Calculated properties

formula	space group	system	method	remark	result
interstitial O near the SiO2/Si0.75Ge0.25(001) interface, with Si0.75Ge0.25 strained to match Si	-	0.8 Å deep in Si0.75Ge0.25 from interface 2, bonded to 2 Si in the 0 charge state and to 2 Si in the -2 state	HSE06 hybrid DFT	one site in one model; its rebonding leaves an atom further out short of a bond	total spin magnetic moment (q = -1) 1 μ_B; nearest-neighbor distance of the O atom, to Si, charge state -1 1.648 angstrom; IAO atomic charge of O for the defect in charge state -1 -0.94 e; maximum Hirshfeld spin moment on a single atom (Si), charge state -1 0.47 μ_B
the transition state of the gas-phase ligand exchange Ir(hfac)(CO)2 + Zn(C2H5)2 → Ir(C2H5)(CO)2 + Zn(C2H5)(hfac)	-	singlet path; hfac: hexafluoroacetylacetonate	ωB97X-D3(BJ)	-	imag. freq. (abs. value) 131 cm^-1; Ir–Zn distance for the extra bond between the two reactants 2.56 angstrom; order of the additional iridium-zinc bond between the two reacting species from Mayer analysis 0.25; sum of Hirshfeld charges on the atoms of the first reactant -0.02 e
solid Au(CNtBu)(CF3) (CF3 has SMILES F[C-](F)F)	-	ordered representation of a disordered molecular crystal, in space group P21/c, primitive cell containing 8 formula units	rev-vdW-DF2	this method missed its lab check on differences between like compounds; this functional's sublimation energies depend on the pseudopotentials	Δ_subH at 298 K 102.5 kJ mol⁻¹
ordered Mg0.75Cd0.25Te	P-43m, #215	Si interstitial defect, alloy with an ordered atomic arrangement	DD-RSH-CAM	a lower state may be missing; a further charge may be stable; this method missed its lab check	lowest thermodynamically stable charge state -2 e
rutile GeO2	-	migration of the Br interstitial, path: the lowest for long-range travel, charge -1	r2SCAN meta-GGA	a rival form or path lies close; it may have changed its form; not checked against measurements	activation energy for migration under -2% biaxial strain in the (001) plane 1.072 eV
hydroxylated (-111) face of monoclinic-phase ZrO2 bearing 4.5 bridging OH groups per square nanometer	-	C atom (bonded to 3 H and Ga; C-Ga 2.00 Å; one of 2 alike) of intact adsorbed GaMe3, adsorbate coverage of 0.75 per nm²	PBEsol ΔSCF on r2SCAN+rVV10 geometries	not checked against measurements; a bond of the surface opens	ΔBE(C 1s) vs. C bonded to 3 H and Ga in GaMe3(g) -1.77 eV
the aqueous cleavage of the Si-O bond of Si(OH)2F-OSi(OH)3 (a cluster model of SiO2) by H3PO4 with H3O⁺	-	3 further explicit waters, etchant at 1 mol/L, its parts already together, associative path	ωB97M-V/C-PCM//B3LYP-D4	this method missed its lab check	ΔG(separated reactants → product complex) at 25 °C 42.1 kJ mol⁻¹
the reaction SiFI3* → SiI3* + F* on Co/Si-terminated CoSi2(110)	-	-	RPBE//rev-vdW-DF2	the path may rise further; only an estimate, as no saddle converged; further bonds break past the saddle; the top lies below the separated reactants or products	transition-state level on the energy profile, with the gas-phase reactant as zero 0.19 eV
4H-SiC	-	S-for-C substitution complexed with a N-for-C substitution, minimum-energy configuration at every charge state	DD-r2SCAN	not checked against measurements	algebraically smallest eigenvalue of Pij, the elastic dipole tensor, in the 0 charge state (positive if the crystal expands) 9.5 eV; median of the three elastic dipole tensor eigenvalues for the defect with charge 0 (positive when the crystal tends to expand) 12.6 eV; elastic dipole tensor, max. principal value (q = 0, > 0 for expansion) 20.7 eV
sinoite (Si2N2O)	-	N on the O site complexed with a B-for-Si substitution, charge +1, spin 1/2, about C1 symmetry, nucleus: N with 3 Si at 1.66 to 1.75 Å, 2.99 Å from the atom with the most spin	PBEsol on HSE06 geometries	-	isotropic hyperfine parameter A_iso of ¹⁴N 1.65 MHz; dipolar hyperfine coupling T of ¹⁴N (A∥ = A_iso + 2T) 1.30 MHz; ¹⁴N quadrupole coupling constant e²qQ/h -1.95 MHz; site spin magnetisation (Voronoi-cell integration) 0.023 electrons
reaction Al(CH3)2Cl* → Al(CH3)Cl* + CH3* on Al/Sc-terminated Al3Sc(111) precovered with 2.5 (MeCp) per nm²	-	cell cross-section 2.03 nm^2	harmonic transition-state theory on r2SCAN+rVV10//rev-vdW-DF2	the same calculation in rev-vdW-DF2 missed its lab check on clean surfaces' barriers; the surface itself rearranges; the layer rearranges into a higher form than its reference, and a lower one may exist; may include a further rebuilding of the surface; may be too fast, as any rise to the separated fragments isn't counted	log10(k1/s⁻¹), forward step, T = 200 °C 6.2; log10(k1/s⁻¹), forward step, T = 300 °C 7.3; log10(k1/s⁻¹), forward step, T = 400 °C 8.0
Cd-substituted γ-InSe (R3m, 6.25% Cd on the In site, 1.1×10²¹ cm⁻³)	-	bulk layered crystal, periodic neutral dopants, site beside 3 Se and 1 In (lower half of its layer, along z), undoped r2SCAN+rVV10 lattice, site symmetry 3m, no SOC	HSE06 on r2SCAN+rVV10 geometries	not checked against measurements; another form is close in energy, and other methods may prefer it; unreliable, as the coarse k-mesh may polarize the carriers falsely	spin magnetic moment per dopant atom 0.88 μ_B; magnetic moment of the cadmium atom 0.04 μ_B; magnetic moment on the atoms neighboring Cd 0.23 μ_B
indium zinc oxide (amorphous, 2 In per 1 Zn)	-	Zn atom (bonded to 4 O; to 5 O without the defect; 3.80 Å from the defect) at interstitial H (charge -1; as a hydroxyl; nearest metals Zn at 2.4 Å, Zn at 2.6 Å, In at 2.7 Å, In at 2.8 Å and In at 2.8 Å)	LAK on r2SCAN geometries	such values missed their lab check; a learned potential made the glass; it may ionize in a larger cell; metals trap two of the electrons, and in HSE06 such forms are almost never as stable as charge +1	⁶⁷Zn quadrupolar coupling constant C_Q -22.6 MHz
wurtzite AlN	P63mc, #186	Tc-for-Al substitution, -1 charge state, S = 5/2, near-C3v symmetry	PBEsol on HSE06 geometries	-	integrated spin density summed over all Al sites 0.44 electrons; integrated spin density summed over all N sites 1.08 electrons; integrated spin density summed over all Tc sites 3.48 electrons
an extra Ge atom in amorphous Ru70Ta30	-	relaxed from the largest voids, mean over sites	PBEsol on r2SCAN geometries	the same calculation in r2SCAN missed its lab check; a learned potential made the glass; other atoms move most in some hops; single hops understate the barrier to diffusion	energy barrier of the most facile single hop 1.37 eV
a-SiO2 with OH coverage of 4.1 nm⁻²	-	surface O atom (bonded to H and Si, and to Nb of the adsorbate; level with the adsorbate-free surface's top heavy atom) beside the adsorbed product of the step O-H* + O-NbF4* → (O)2NbF3* + HF (earlier: NbF5 monomer binds at O-H and loses F as HF), adsorbate coverage of 0.69 per nm²	r2SCAN ΔSCF on r2SCAN+rVV10 geometries	its lab check passed, but had no case like this; one small patch, and a learned potential made the glass; the surface is metastable, as it has a lower form; the product may have lower forms	O 1s BE (vs. E_vac of the adsorbate-free surface, one-point calibration to experiment) 540.04 eV; EB(O 1s) − EB(substrate O 1s) 1.84 eV; initial-state O 1s chemical shift referenced to the substrate signal 1.32 eV; relaxation contribution to the O 1s chemical shift with respect to the substrate peak 0.52 eV
bare, unpassivated (110) InP	-	Si atom (in ClH2Si; bonded to 2 H and Cl, and to P of the surface) of reacted SiH2Cl2 (split into ClH2Si (on P) and Cl (on In)), adsorbate coverage of 0.68 per nm²	r2SCAN on r2SCAN+rVV10 geometries	other products may be lower	ground-state QTAIM charge of Si 2.52 e; Bader charge of Si with the core hole (hole charge included) 1.28 e; Bader electron gain ΔN of the adsorbate in response to core ionization (overestimates the transferred charge) 1.10
wurtzite GaN	P63mc	Ca on Ga's site next to Mn on Ga's site, charge +1, spin 1, about Cs symmetry, nucleus: Ga with 4 N at 1.91 to 2.02 Å, 3.25 Å from the atom with the most spin, mean of 2 alike	r2SCAN on HSE06 geometries	-	CQ(⁶⁹Ga) 30.3 MHz; site spin magnetisation (Voronoi-cell integration) 0.011 electrons
indium gallium oxide (amorphous, 1 In per 2 Ga)	-	O atom (bonded to 3 In and 1 Ga; 2.60 Å from the defect) at an O vacancy holding one H (charge -1; as H on metal; the missing O was bonded to 1 In and 2 Ga; nearest metals Ga at 1.8 Å, In at 2.1 Å, Ga at 2.4 Å, In at 3.0 Å and Ga at 3.6 Å)	r2SCAN meta-GGA	such values missed their lab check; a learned potential made the glass; it may ionize in a larger cell; metals trap two of the electrons, and in HSE06 such forms are almost never as stable as charge +1	¹⁷O quadrupole coupling C_Q (eQV_zz/h) 2.88 MHz; quadrupole asymmetry parameter η 0.19
amorphous WO3	-	reaction W-O + H2O → W-OH + H-O of one molecule with one W-O bond, at one 1.69 Å bond picked as typical, with the attacked W bonded to 5 O, and the leaving O to 1 W	PBE0-D3(BJ) on r2SCAN+rVV10 geometries	a learned potential made the glass; its cells are open ones, with large voids	calculated supercell bandgap at the Γ point prior to insertion of the molecule 4.51 eV; calculated HOMO–LUMO gap of the reactant-complex cell at Γ 4.52 eV
F_O in low-density a-InGaZnO4 (5.24 g/cm³)	-	at an O site with original bond lengths of 1.86 and 1.89 Å (Zn–O) and 2.05 Å (In–O)	HSE06 (relaxed in HSE06)	a learned potential made the glass; not checked against measurements; one site in one model	Fermi level, counted upwards from the conduction band minimum, at which the ion takes two electrons and parts into a neutral O vacancy and a distant ion (charge +1) 0.25 eV
AlAs	F-43m	recoiling As atom, bonded to 4 Al, 144-atom cell at 0 K, kicked along [0.17 -1 0.01], 48° from pointing at a bonded neighbour, on a line that passes 1.6 Å from the Al atom 4.4 Å ahead	r2SCAN molecular dynamics	-	maximum PKA displacement at a recoil energy of 6.91 eV 1.64 angstrom; maximum PKA displacement at a recoil energy of 8.29 eV 1.92 angstrom; maximum PKA displacement at a recoil energy of 9.95 eV 2.45 angstrom; maximum PKA displacement at a recoil energy of 11.9 eV 3.08 angstrom; maximum PKA displacement at a recoil energy of 14.3 eV 3.71 angstrom; maximum PKA displacement at a recoil energy of 15.7 eV 4.63 angstrom
amorphous In-Ga-Zn oxide (In:Ga:Zn = 3:1:1)	-	In atom (bonded to 4 O and 1 H; to 5 O without the defect; 1.97 Å from the defect) at an O vacancy holding one H (charge -1; as H on metal; the missing O was bonded to 3 In and 1 Zn; nearest metals In at 2.0 Å, Zn at 2.2 Å, In at 2.3 Å, In at 2.3 Å and Ga at 3.0 Å)	HSE06 on r2SCAN geometries	such values missed their lab check, which had only other elements; a learned potential made the glass; it may ionize in a larger cell; metals trap two of the electrons, and in HSE06 such forms are almost never as stable as charge +1; includes a lasting rearrangement of the glass; the sign means little, as η is near 1	¹¹⁵In C_Q 197 MHz
MoCp2 adsorbed on Si-terminated Mo5Si3(110)	-	-	rev-vdW-DF2	this method missed its lab check	formation energy (reference species: Mo(s), CH4(g), H2(g)) 9.90 eV
M-phase (P21/c) Hf0.5Zr0.5O2 (001) film with 6 layers of metal ions and vacuum on both sides	-	alternate Hf and Zr planes, 2×1 cell, no passivation, 1 Mg for Hf and 1 V_O per 53 Å² of cell area, dopants just beneath the outermost cation layer of the face with the lower vacuum level before doping	r2SCAN+rVV10	this method missed its lab check	E_seg (vs. film center, < 0 favorable) -0.450 eV per Mg
NiSi	Pnma, #62	randomly placed Mo atoms on Ni sites, concentration 6% on the nickel sublattice, 3.1 per 100 sites overall	r2SCAN on PBEsol geometries	a cell changed shape, which a film might not allow	approximate percentage of the projected density of states at EF on Ni atoms 72 %; approximate percentage of the projected density of states at EF on Si atoms 17 %; approximate percentage of the projected density of states at EF on Mo atoms 11 %
diamond cubic Si	-	substitutional Al complexed with substitutional Al, overall spin moment 0 μB when the defect charge is 0, 1 μB when it is -1	HISS	such values missed their lab check	PL band width W(0 K) for electron capture by the 0 state 0.26 eV; PL band width W(0 K) for hole capture by the -1 state 0.19 eV
a-InGaZnO (In:Ga:Zn = 1:3:6)	-	Zn atom (neighbours O at 1.90, 2.17 and 2.17 Å; H at 1.57 Å; nearest metal Zn at 2.82 Å; 1.57 Å from the defect) at interstitial H (charge -1; as H on metal; nearest metals Zn at 1.6 Å, Zn at 1.8 Å, Ga at 2.5 Å, Zn at 3.1 Å and In at 3.2 Å)	r2SCAN meta-GGA	not checked against measurements; a learned potential made the glass; usually not the lowest form at this charge; without the cell's charged background, about 0.2 eV higher per unit of positive charge; with the core hole its sign may differ	initial-state ΔBE(Zn 1s) vs. the Zn mean in the defect-free film 0.67 eV; ΔEB(Zn 1s, initial state) with respect to the same site in the defect-free cell 0.33 eV
B4 ZnO	-	Li-for-Zn substitution complexed with an Ag-for-Zn substitution, charge -1, spin 1/2, about Cs symmetry, nucleus: O with 3 Zn at 1.94 to 1.95 Å and 1 Ag at 2.31 Å, 2.31 Å from the atom with the most spin, mean of 2 alike	DD-PBE0 on HSE06 geometries	-	a_iso(¹⁷O) -22.3 MHz; anisotropic ¹⁷O hyperfine coupling constant b (A∥ = a + 2b) -13.7 MHz; site spin magnetisation (Voronoi-cell integration) 0.077 electrons
atom of phosphorus replacing scandium at the coincidence interface joining the (111) face of Al3Sc to the (0001) face of ruthenium	-	1 solute per 0.87 nm², 3:13 surface unit cell match, twist angle 16.1°, Ru strain 2.7% and 2.7%	GGA-PBEsol	the same calculation in r2SCAN missed its lab check; an idealized interface, with no sites tried inside the Ru; the conductor would break within itself first	Rice-Wang change in work of separation per solute atom, solute on the Ru fracture surface (negative if embrittling) -0.62 eV
pristine surface of amorphous Al2O3	-	surface Al atom (bonded to 3 O, and to C of the adsorbate; 0.1 Å below the adsorbate-free surface's top heavy atom) beside intact adsorbed GaMe3, adsorbate coverage of 0.90 per nm²	HSE06 ΔSCF on r2SCAN+rVV10 geometries	its lab check passed, but had no case like this; one small patch, and a learned potential made the glass; partly dissociated, with a bond stretched by over 18%; at best metastable, as a reacted form is lower	EB(Al 2p3/2) − EB(substrate Al 2p3/2) -0.75 eV
the reactant complex of the gas-phase insertion Ti(CH3)2Cp2 + SiH2 → Ti(SiH2CH3)(CH3)Cp2	-	singlet	ωB97M-V//ωB97X-D3(BJ)	not checked against measurements	H_rel (298 K, separated reactants as zero) -49.9 kJ mol⁻¹